DFT results

We ran mBEEF on HfTi3 (Cmcm) and found that its calculated band-gap energy is 0.0 eV.
When Be2Hg2STe3 (Pmm2) is calculated with HSE06 hybrid DFT, the calculated band-gap energy is 1.0 eV.
We ran DFT-LDA on ordered AlAs0.5Sb0.5 (No. 156) (under 0.5 GPa pressure) and found that its calculated band-gap energy is 0.3 eV.
When ordered ZnSn0.5Ge0.5P2 (No. 82) (shear strain of +1.2% between the [100] and [001] directions) is calculated with DFT-LDA, the calculated band-gap energy is 1.1 eV.
When cubic CdSe (No. 216) (ε_[110] = +2%, uniaxial) is calculated with M08-HX, the calculated band-gap energy is 3.7 eV. Experimentally, unstrained CdSe (zincblende, F-43m) has a band gap of 1.7 eV (300 K).
When Cd2Zn2SeTe3 (P3m1) is calculated with HSE06 hybrid DFT, the calculated band-gap energy is 1.0 eV.
We ran vdW-DF on Al4NPAs2 (No. 38) and found that its calculated band-gap energy is 0.0 eV.
We ran DD-r²SCANH on Cs6AgAuO2 (No. 187) and found that its calculated band-gap energy is 3.1 eV.